[GGA-PBE] SnZnO3 (R3c), (0001) biaxial strain, ε = +1% (remark: doubtful): low-frequency dielectric constant = 19.0
[DFT-LDA] AsGaSe2Te (R3m): ΔHf = -0.25 eV atom⁻¹